Calculated properties

crystal & system & functional & maximum first-shell bond length around oxygen [Å] & (001) out-of-plane strain [%] \\
\hline
high-pressure clinoenstatite (MgSiO3) & -0.75% biaxial strain in the (001) plane & HSE06 hybrid DFT & 1.675 & 0.246 \\